Simulation summary

According to GAM, the scandium gallium aluminum nitride ScGa2AlN4 (space group I-4) has a direction-averaged hole mass m_h (harmonic mean) of 2.793 mₑ.